* PbTi₂SnO₆ (space group R32): r²SCAN (remark: doubtful: it includes the strain energy of another functional's geometry) formation energy -2.49 eV/atom
* bridgmanite (MgSiO₃) (space group Pnma): PBE+D3(BJ) (remark: doubtful: it includes the strain energy of another functional's geometry) formation energy -2.64 eV/atom; vs experimental value: formation enthalpy -1450 kJ/mol (perovskite, 298 K)
* TaSe₂ (space group Pa-3): optB88-vdW formation energy -0.39 eV/atom
* MgAu₃ (space group Pm-3m): GGA-PBEsol formation energy -0.41 eV/atom
* ordered NaGa₀.₅Al₀.₅O₂ (space group C2/m): RPBE formation energy -2.06 eV/atom
* K4CuP2 (space group R-3m): PET-OMat-S (machine-learned potential) formation energy -0.29 eV/atom
* MgPbO₂ (space group Amm2): LDA (remark: doubtful: it includes the strain energy of another functional's geometry) formation energy -1.80 eV/atom
* PdPt3Si4 (space group Pm): rSCAN (remark: doubtful: it includes the strain energy of another functional's geometry) formation energy -0.63 eV/atom
* ordered W₀.₂₅Mo₀.₇₅S₂ (space group P-6m2): rVV10 formation energy -0.95 eV/atom
* B20 RuSi: GGA-PBEsol formation energy -0.70 eV/atom; vs experimental value: RuSi (phase not stated): formation enthalpy -84.098 kJ/mol
* Hf₂TiN₃ (space group P-3m1): GGA-PBE formation energy -1.71 eV/atom
* ordered AgCl₀.₂₅I₀.₇₅ (space group P3m1): PBE+D3(BJ) formation energy -0.39 eV/atom
* brookite TiO₂ (space group Pbca): GGA-PBEsol (remark: doubtful: it includes the strain energy of another functional's geometry) formation energy -3.14 eV/atom; vs experimental value: formation enthalpy -3.254 eV/atom (brookite, 298 K)
* TiMoN2 (space group P-6m2): r²SCAN formation energy -1.07 eV/atom
* TiSnSe₄ (space group Cmmm): PET-OMat-S (machine-learned potential) formation energy -0.55 eV/atom
* CsCNO (space group Pnma): RPBE (remark: doubtful: it includes the strain energy of another functional's geometry) formation energy -0.96 eV/atom